Tetrakis(dimethylamido)hafnium adsorbed on a full inhibitor layer of bis(dimethylamino)dimethylsilane (bound by SiMe2(NMe2)2 + H* → SiC4H12N* + C2H7N; 3.1 per nm²), less one molecule per cell, on amorphous Ta2O5 with 4.7 OH/nm² (1.27 nm² supercell) was studied in transition-state theory on r²SCAN+rVV10 (remark: not checked against measurements; one patch of a glass that a learned potential made; the slab has a lower form; with estimated vibrations), where its Arrhenius activation energy of molecular desorption (250 °C) equals 0.84 eV, its log10 of the prefactor of molecular desorption in s⁻¹ (250 °C) equals 19.1, its log10 of the rate constant of molecular desorption in s⁻¹ (150 °C) equals 9.1, its log10 of the rate constant of molecular desorption in s⁻¹ (250 °C) equals 11.0 and its log10 of the rate constant of molecular desorption in s⁻¹ (350 °C) equals 12.3.
Within transition-state theory on ωB97M-V//r²SCAN+rVV10, dicarbonyl(methylcyclopentadienyl)(nitrosyl)molybdenum adsorbed on a full inhibitor layer of aniline (bound by aniline + OH* → C6H6N* + H2O; 4.5 per nm²), less one molecule per cell, on amorphous Al2O3 with 7.2 OH/nm² (1.11 nm² supercell) (remark: not checked against measurements; one patch of a glass that a learned potential made; the slab has a lower form; with estimated vibrations) is found to have a Arrhenius activation energy of molecular desorption (250 °C) of 0.60 eV, a log10 of the rate constant of molecular desorption in s⁻¹ (150 °C) of 10.7, a log10 of the rate constant of molecular desorption in s⁻¹ (250 °C) of 12.1 and a log10 of the rate constant of molecular desorption in s⁻¹ (350 °C) of 13.0.
Within transition-state theory on optB88-vdW//r²SCAN+rVV10, bis(tert-butylimido)bis(dimethylamido)molybdenum adsorbed on clean Cu(111) (1.48 nm² supercell) (remark: not checked against measurements) is found to have a Arrhenius activation energy of molecular desorption (250 °C) of 1.37 eV, a log10 of the rate constant of molecular desorption in s⁻¹ (150 °C) of 6.3, a log10 of the rate constant of molecular desorption in s⁻¹ (250 °C) of 9.5, a log10 of the rate constant of molecular desorption in s⁻¹ (350 °C) of 11.6 and a log10 of the rate constant of molecular desorption in s⁻¹ (450 °C) of 13.1.
Within transition-state theory on rev-vdW-DF2//r²SCAN+rVV10, bis(ethylcyclopentadienyl)ruthenium adsorbed on a full inhibitor layer of butyltrihydroxysilane (bound by Si(nBu)(OH)3 + H* → SiC4H11O2* + H2O; 2.8 per nm²), less one molecule per cell, on amorphous SiO2 with 4.1 OH/nm² (1.45 nm² supercell) (remark: not checked against measurements; one patch of a glass that a learned potential made; the slab has a lower form; with estimated vibrations) is found to have a Arrhenius activation energy of molecular desorption (250 °C) of 0.86 eV, a log10 of the rate constant of molecular desorption in s⁻¹ (150 °C) of 8.0, a log10 of the rate constant of molecular desorption in s⁻¹ (250 °C) of 9.9 and a log10 of the rate constant of molecular desorption in s⁻¹ (350 °C) of 11.3.
MoCl5 adsorbed on a full inhibitor layer of aniline (bound by aniline + OH* → C6H6N* + H2O; 3.6 per nm²) on wurtzite-structure (B4) CoO(0001) with 5.7 bridging OH per nm², standing in for the native oxide of cobalt (1.40 nm² supercell) was studied in transition-state theory on rev-vdW-DF2//r²SCAN+rVV10 (remark: not checked against measurements; it binds more strongly between the inhibitors; the adsorbed precursor is ionized, so this holds only at about one per cell; this method nearly closes the oxide's gap; with estimated vibrations), where its Arrhenius activation energy of molecular desorption (400 °C) equals 1.39 eV, its log10 of the rate constant of molecular desorption in s⁻¹ (250 °C) equals 2.8, its log10 of the rate constant of molecular desorption in s⁻¹ (400 °C) equals 5.8 and its log10 of the rate constant of molecular desorption in s⁻¹ (550 °C) equals 7.7.
Bis(ethylcyclopentadienyl)ruthenium adsorbed on a full inhibitor layer of butylamine (bound by BuNH2 → C4H11N*; 1.7 per nm²) on amorphous Si3N4 with surface densities of 4.3 NH2 and 4.3 NH per nm² (1.16 nm² supercell) was studied in transition-state theory on r²SCAN+rVV10 (remark: not checked against measurements; one patch of a glass that a learned potential made; the reference layer relaxed to a lower form; the slab has a lower form; with estimated vibrations), where its Arrhenius activation energy of molecular desorption (250 °C) equals 1.00 eV, its log10 of the prefactor of molecular desorption in s⁻¹ (250 °C) equals 18.2, its log10 of the rate constant of molecular desorption in s⁻¹ (150 °C) equals 6.3, its log10 of the rate constant of molecular desorption in s⁻¹ (250 °C) equals 8.6 and its log10 of the rate constant of molecular desorption in s⁻¹ (350 °C) equals 10.2.
TaCl5 adsorbed on bare Ru(0001) (1.01 nm² cell) was studied in transition-state theory on optB88-vdW//r²SCAN+rVV10 (remark: not checked against measurements), where its Arrhenius activation energy of molecular desorption (250 °C) equals 3.24 eV, its log10 of the rate constant of molecular desorption in s⁻¹ (150 °C) equals -21.0, its log10 of the rate constant of molecular desorption in s⁻¹ (250 °C) equals -13.6, its log10 of the rate constant of molecular desorption in s⁻¹ (350 °C) equals -8.6 and its log10 of the rate constant of molecular desorption in s⁻¹ (450 °C) equals -5.0.
Within transition-state theory on r²SCAN+rVV10, H2 adsorbed on Cu2O(100) with 5.6 bridging OH per nm² (a model of copper's native oxide), carrying the product of O-H* + Ru(PhEt)(Et-chd) → O-Ru(PhEt)(Et-chd·H)* (1.43 nm² supercell) (remark: not checked against measurements) is found to have a Arrhenius activation energy of molecular desorption (250 °C) of 0.02 eV, a log10 of the prefactor of molecular desorption in s⁻¹ (250 °C) of 12.4, a log10 of the rate constant of molecular desorption in s⁻¹ (150 °C) of 12.2, a log10 of the rate constant of molecular desorption in s⁻¹ (250 °C) of 12.2, a log10 of the rate constant of molecular desorption in s⁻¹ (350 °C) of 12.2 and a log10 of the rate constant of molecular desorption in s⁻¹ (450 °C) of 12.2.
Within transition-state theory on rev-vdW-DF2//r²SCAN+rVV10, tetrakis(tert-butoxo)hafnium adsorbed on bare Pt(111) (1.67 nm² cell) (remark: this method missed its lab check on desorption; its electronic state is in doubt) is found to have a Arrhenius activation energy of molecular desorption (250 °C) of 1.97 eV, a log10 of the rate constant of molecular desorption in s⁻¹ (150 °C) of -1.1, a log10 of the rate constant of molecular desorption in s⁻¹ (250 °C) of 3.4, a log10 of the rate constant of molecular desorption in s⁻¹ (350 °C) of 6.4 and a log10 of the rate constant of molecular desorption in s⁻¹ (450 °C) of 8.5.
Within transition-state theory on optB88-vdW//r²SCAN+rVV10, bis(cyclopentadienyl)dihydridomolybdenum adsorbed on a full inhibitor layer of acetylacetone (enol) (bound by Hacac → C5H7O2* + ½ H2; 3.4 per nm²), less one molecule per cell, on bare TiN(100) surface (1.78 nm² supercell) (remark: not checked against measurements; with estimated vibrations) is found to have a Arrhenius activation energy of molecular desorption (250 °C) of 0.54 eV, a log10 of the rate constant of molecular desorption in s⁻¹ (150 °C) of 10.6, a log10 of the rate constant of molecular desorption in s⁻¹ (250 °C) of 11.9 and a log10 of the rate constant of molecular desorption in s⁻¹ (350 °C) of 12.7.
Within transition-state theory on optB88-vdW//r²SCAN+rVV10, HfCl4 adsorbed on a full inhibitor layer of butanethiol (bound by BuSH → C4H9* + S* + ½ H2; 2.7 per nm²), less one molecule per cell, on clean W(110) (1.48 nm² supercell) (remark: not checked against measurements; with estimated vibrations) is found to have a Arrhenius activation energy of molecular desorption (250 °C) of 1.87 eV, a log10 of the rate constant of molecular desorption in s⁻¹ (150 °C) of -4.0, a log10 of the rate constant of molecular desorption in s⁻¹ (250 °C) of 0.3 and a log10 of the rate constant of molecular desorption in s⁻¹ (350 °C) of 3.2.
SiH3Cl adsorbed on pristine Si0.5Ge0.5(100) with tilted dimers in a p(2×2) arrangement (1.22 nm² supercell) was studied in transition-state theory on HSE06-D3(BJ)//r²SCAN+rVV10 (remark: not checked against measurements; one random arrangement of the alloy), where its Arrhenius activation energy of molecular desorption (250 °C) equals 0.49 eV, its log10 of the rate constant of molecular desorption in s⁻¹ (150 °C) equals 9.3, its log10 of the rate constant of molecular desorption in s⁻¹ (250 °C) equals 10.5, its log10 of the rate constant of molecular desorption in s⁻¹ (350 °C) equals 11.2 and its log10 of the rate constant of molecular desorption in s⁻¹ (450 °C) equals 11.7.